First-principles data

[r2SCAN+rVV10] CsLiPtCl₆ [#149]: electrons per atom (filled shells, Cs 5p) = 6.0, band centre from the valence band top (filled shells, Cs 5p) = -6.45 eV, electrons per atom (filled shells, Pt 5d) = 8.0, band centre from the valence band top (filled shells, Pt 5d) = -3.28 eV, electrons per atom (filled shells, Cl 3p) = 5.5, band centre from the valence band top (filled shells, Cl 3p) = -1.69 eV
[DFT (r2SCAN)] La₆Ru₂RhPt [#146]: electrons per atom (filled shells, La 5d) = 2.0, band centre from the Fermi level (filled shells, La 5d) = -1.94 eV, electrons per atom (filled shells, La 4f) = 0.2, band centre from the Fermi level (filled shells, La 4f) = -1.81 eV, electrons per atom (filled shells, Ru 4d) = 7.5, band centre from the Fermi level (filled shells, Ru 4d) = -1.76 eV
[DFT (r2SCAN)] Ca2Ru7O18 [P-1]: electrons per atom (filled shells, Ru 4d) = 5.7, band centre from the valence band top (filled shells, Ru 4d) = -4.14 eV, electrons per atom (filled shells, O 2p) = 4.8, band centre from the valence band top (filled shells, O 2p) = -4.33 eV
[DFT (r2SCAN)] Ca₂Rh₅Ga₂Si [#127]: electrons per atom (filled shells, Si 3p) = 2.7, band centre from the Fermi level (filled shells, Si 3p) = -3.99 eV